Calculations on SnV2HfS8 (P2/m) (constrained to the TiV2SnS8 lattice) with BEEF-vdW (remark: doubtful: it relaxed to a cell whose proportions differ from the given one's by over 8%) yield a density of states within about 0.4 eV of the Fermi level of 0.493 states/eV per atom, a spin polarisation near the Fermi level of 74.97 % and a largest spin moment on one atom of 1.111 μB.
Calculations on Pt4Nb3TaSi4 (Pm) with DFT (PBEsol) yield a volume of 15.0 Å³/atom.
Calculations on In5Au3Ag3Pd (P3m1) with PET-OMat-S (machine-learned potential) (remark: without LO-TO splitting) yield a highest zone-center phonon of 193 cm-1.
With PET-OMat-S (machine-learned potential), we obtain for CdSn3S4 (P-43m) a volume of 32.7 Å³/atom.
Calculations on Mn2Co2PtNi3 (C2/m) with hybrid DFT (HSE06) (remark: not the ground state; doubtful: it includes the strain energy of another functional's geometry) yield a formation energy of -0.10 eV/atom.
Calculations on Li3YAs2 (P-3m1) with hybrid DFT (HSE06) yield an elastic Debye temperature of 438.1 K.
With hybrid DFT (HSE06), we obtain for CrAs (I41md) a largest spin moment on one atom of 3.387 μB. In experiments on CrAs (MnP type, Pnma), the ordered moment is 1.7 μB (for Cr).
With DFT (r2SCAN), we obtain for Cu5Rh (C2/m) a volume of 12.0 Å³/atom.
With MACE-MPA-0 (machine-learned potential), we obtain for CoNi2Zn (P4mm) a volume of 11.6 Å³/atom.
Calculations on Cd3STe2 (Imm2) (under biaxial strain of -2% in the (001) plane) with SevenNet-l3i5 (machine-learned potential) yield an energy relative to the unstrained cell of 3.000 meV/atom and a mean in-plane stress, positive in tension of -0.742 GPa.
With r2SCAN+D3(BJ), we obtain for C10H18Br2N4S2Sn (P-1) (remark: without LO-TO splitting) a highest zone-center phonon of 3443 cm-1.
Calculations on Na2FeC5N6H4O3 (Pnnm) (under biaxial strain of -3% in the (001) plane) with DFT-LDA (remark: doubtful) yield a hole mass (harmonic mean over directions) of 5.168 m_e.
Calculations on Ba2AgIn4Al3 (P-4m2) with HSEsol yield a volume of 25.7 Å³/atom.
Calculations on GeH3Cl (Cmc21) (under biaxial strain of +2% in the (001) plane) with HSE06+D3 yield a volume of 17.5 Å³/atom.
With DFT (PBEsol), we obtain for Ag3Pt3La2 (Amm2) (under biaxial strain of +1.2% in the (001) plane) a theoretical band gap of 0.00 eV.
Calculations on TiZrAl4O10 (Amm2) with SevenNet-l3i5 (machine-learned potential) yield a formation energy of -3.03 eV/atom.